Calculated properties

Task: estimate the PBE+D3 result for ordered GaSb0.75P0.25 (P-43m, no. 215).
Answer: electronic DOS in a window of about ±0.4 eV centered on the Fermi energy 0.045 states/eV per atom, Voigt–Reuss–Hill shear modulus 33.94 GPa, Hill Young's modulus E_H 83.81 GPa, GaSb–GaP mixing energy (F-43m endmembers as reference) 48.65 meV per atom, Poisson's ratio ν_H in the Hill approximation 0.235 and empirically predicted hardness H_V 5.125 GPa

Q: What does CHGNet 0.3.0 (machine-learned potential) give for the (100) surface of HfTiO4 (P-421m) (9.3 Å film)?
A: The surface energy per unit area is 0.76 J m-2.